First-principles data

The Ge$_{Sn}^{0}$ defect (next to 1 Ge, 2 Si and 1 Sn) in triclinic Sn$_{5}$SiGe$_{6}$ [No. 1] (24-atom supercell) was studied in LDA, where its density of electronic states g(E) within roughly 0.4 eV on either side of the Fermi level equals 0.121 states/eV per atom.

A thin (110)-oriented layer of Hf$_{5}$RuRh$_{4}$ (approx. thickness 9 Å, Ni instead of the outermost Rh) was studied in PBEsol, where its workfunction equals 3.90 eV.

orthorhombic Ba$_{3}$Cd$_{4}$Au$_{4}$ [No. 71] was studied in PBEsol, where its density of electronic states g(E) within roughly 0.4 eV on either side of the Fermi level equals 0.506 states/eV per atom.

Within HSE06, rhombohedral HfTiNi$_{2}$Si$_{2}$ [No. 160] is found to have a calculated minimum direct energy gap of 1.504 eV and a hole effective mass (harmonic mean over directions) of 0.671 mₑ.

Ca substituting for Na in NaLaNiWO6 [P21/m] (1 in 4) was studied in r2SCAN+rVV10, where its M$_{tot}$ per cell equals 7 Bohr magnetons and its largest single-site spin moment (m$_{max}$) equals 1.601 Bohr magnetons.

Within HISS, tetragonal ZrPt$_{6}$Ag [No. 123] is found to have a density of electronic states g(E) within roughly 0.4 eV on either side of the Fermi level of 0.604 states/eV per atom.

the orthorhombic SrLaAuSTe$_{2}$(010) surface [No. 63] (14.4 Å thick) was studied in TM, where its VBM depth below vacuum equals 3.70 eV.

Within LDA, the tetragonal Zr$_{2}$BiO$_{2}$(101) surface [No. 139] (7.1 Å thick) is found to have an E$_{vac}$ − E$_{CBM}$ of 2.89 eV.

Within r²SCAN, triclinic Sr$_{2}$Ni$_{2}$SbAsN [No. 1] is found to have a volume of 20.4 Å³ per atom.

monoclinic Mn$_{3}$Al$_{8}$CdSi [No. 8] (dopants far apart) was studied in r²SCAN (remark: doubtful: the cells may be in different spin or electronic states, so their differences needn't come from the stated change), where its pair association energy (negative favors association) equals -1.347 eV.

Within HSE06, the Zr$_{Nb}$ defect in monoclinic K$_{2}$TaNbO$_{6}$ [No. 8] (sublattice concentration 1/4) is found to have a calculated largest E$_{g}$ near the Fermi energy of 3.347 eV, a calculated ε(lowest unoccupied) − ε(highest occupied) of 0.000 eV and a largest single-site spin moment (m$_{max}$) of 0.059 Bohr magnetons. Experimentally, undoped KTa0.5Nb0.5O3 (alloy) has a band gap of 3.6 eV.

Within HSE06, the hexagonal TaNb$_{3}$C$_{2}$N$_{2}$(11$\bar{2}$0) surface [No. 187] (7.5 Å thick) is found to have a calculated VBM–CBM gap of 0.00 eV.

Within r²SCAN, trigonal In$_{2}$Al$_{2}$P$_{3}$As [No. 156] is found to have a lattice parameter along the a axis of 4.049 Å and a c of 13.34 Å.

the hexagonal CaLaPd$_{4}$Ga$_{2}$(11$\bar{2}$0) surface [No. 187] (6.5 Å thick) was studied in WC (remark: doubtful), where its density of electronic states g(E) within roughly 0.2 eV on either side of the Fermi level equals 0.616 states/eV per atom.

A thin (001)-oriented layer of Y$_{3}$AlSe$_{2}$ (thickness ≈ 13 Å, indices referred to the ordered cell) was studied in PBEsol, where its density of electronic states g(E) within roughly 0.2 eV on either side of the Fermi level equals 0.240 states/eV per atom.

A neutral Pb vacancy in PbCdBr2I2 [C2/m] (36-atom cell, from the pure elements) was studied in MACE-MPA-0+D3(BJ) (machine-learned potential), where its defect formation energy equals 2.75 eV.

The (110) surface of ScNbRuRh [F-43m] (8.9 Å film) was studied in LDA, where its workfunction equals 4.00 eV.

Within r²SCAN, the (110) surface of Pt4PdNi5 [P4/mmm] (7.6 Å film) is found to have a calculated VBM–CBM gap of 0.00 eV.

Within r2SCAN+SOC, the orthorhombic LuSn$_{2}$(001) surface [No. 63] (10.6 Å thick) is found to have a surface formation energy of 0.98 J m⁻².

Within PBEsol, rhombohedral MgCr$_{5}$Te$_{6}$Se$_{2}$ [No. 160] is found to have a spin polarization P close to the Fermi level of 91.52 %, a largest single-site spin moment (m$_{max}$) of 3.542 Bohr magnetons and an energy of mixing ΔE$_{mix}$ (reference states: MgCr$_{5}$Te$_{8}$ and MgCr$_{5}$Se$_{8}$, both in space group F$\bar{4}$3m) of 10.46 meV per atom.

Within r²SCAN, trigonal CsInVCl$_{6}$ [No. 149] (remark: not the ground state) is found to have a volume of 32.3 Å³ per atom.

The (11-20) surface of Mg2SeTe [P3m1] (13.2 Å film) was studied in HSE06, where its VBM depth below vacuum equals 6.36 eV.

The (0001) face of rhombohedral scandium(III) telluride (Sc$_{2}$Te$_{3}$) [No. 167] (6.6 Å thick) was studied in r²SCAN, where its E$_{vac}$ − E$_{CBM}$ equals 3.96 eV.

the hexagonal La$_{3}$RhAl$_{3}$Ge$_{2}$(10$\bar{1}$0) surface [No. 189] (6.2 Å thick) was studied in HSE06 (remark: doubtful: it includes the strain energy of another functional's geometry), where its surface formation energy equals 1.07 J m⁻².